dissociation of adsorbed CH₃NC(CH₂)NCH₃ into CH₃NC(CH₂)NCH₂* and H* on Si-terminated NiSi₂(111) was studied in harmonic transition-state theory on r2SCAN+rVV10//rev-vdW-DF2 (remark: the same calculation in rev-vdW-DF2 missed its lab check on barriers; the barrier may be too low, as DFT didn't follow the whole path), where its log10 of the forward rate constant in s⁻¹ at 200 °C equals 1.6, its log10 of the forward rate constant in s⁻¹ at 300 °C equals 3.6, its log10 of the forward rate constant in s⁻¹ at 400 °C equals 5.1 and its log₁₀(k_−1/s⁻¹), reverse step, per site with θ = 1 for each reacting adsorbate, T = 300 °C equals 4.6.